Calculated properties

DFT-r2SCAN run on thortveitite-type In2Ge2O7 (space group C2/m), P substituting for In, 1 in 6 finished: substitution energy = 2.86 eV
BEEF-vdW run on TiTaSi (space group P31m), Sb substituting for Si (6-fold site), 1 in 9 (remark: doubtful: it includes the strain energy of another functional's geometry) finished: substitution energy = 2.24 eV